{"compound": "orthorhombic AgInS2", "system": "holes", "method": "r2SCAN + spin-orbit coupling", "remark": "The undoped crystal's own electrons and holes change the coefficient by 10 μV/K or more up to 10¹⁸ per cm³ at 900 K, and the second set's often at heavier doping and lower temperature too. Those values hang on the gap, and on giving electrons and holes the same relaxation time. r2SCAN usually makes a gap too narrow. HSE06 gives these bands a gap of 1.61 eV", "thermopower at 900 K for a doping level of 1e+18 cm⁻³ [μV K⁻¹]": 518, "thermopower at 900 K for a doping level of 1e+19 cm⁻³ [μV K⁻¹]": 539, "thermopower at 900 K for a doping level of 1e+20 cm⁻³ [μV K⁻¹]": 346, "thermopower at 900 K for a doping level of 1e+21 cm⁻³ [μV K⁻¹]": 165}
{"compound": "corundum-type Mg4Ta2O9", "space_group": "P-3c1", "system": "holes", "method": "HSE06 + spin-orbit coupling", "thermopower at 900 K for a doping level of 1e+18 cm⁻³ [μV K⁻¹]": 822, "thermopower at 900 K for a doping level of 1e+19 cm⁻³ [μV K⁻¹]": 624, "thermopower at 900 K for a doping level of 1e+20 cm⁻³ [μV K⁻¹]": 426, "thermopower at 900 K for a doping level of 1e+21 cm⁻³ [μV K⁻¹]": 230}
{"compound": "AgO", "space_group": "P21/c", "system": "holes", "method": "r2SCAN + spin-orbit coupling", "remark": "The undoped crystal's own electrons and holes change the coefficient by 10 μV/K or more up to 10¹⁹ per cm³ at 300 K, up to 10²⁰ at 600 K and up to 10²¹ at 900 K, and the second set's often at heavier doping and lower temperature too. Those values, of which some even have their sign reversed, hang on the gap, and on giving electrons and holes the same relaxation time. r2SCAN usually makes a gap too narrow. HSE06 gives these bands a gap of 0.84 eV", "thermopower at 900 K for a doping level of 1e+18 cm⁻³ [μV K⁻¹]": -64, "thermopower at 900 K for a doping level of 1e+19 cm⁻³ [μV K⁻¹]": -60, "thermopower at 900 K for a doping level of 1e+20 cm⁻³ [μV K⁻¹]": -15, "thermopower at 900 K for a doping level of 1e+21 cm⁻³ [μV K⁻¹]": 168}
{"compound": "BeP2", "space_group": "P21/c", "system": "electrons", "method": "r2SCAN + spin-orbit coupling", "thermopower at 900 K for a doping level of 1e+18 cm⁻³ [μV K⁻¹]": -652, "thermopower at 900 K for a doping level of 1e+19 cm⁻³ [μV K⁻¹]": -463, "thermopower at 900 K for a doping level of 1e+20 cm⁻³ [μV K⁻¹]": -270, "thermopower at 900 K for a doping level of 1e+21 cm⁻³ [μV K⁻¹]": -110}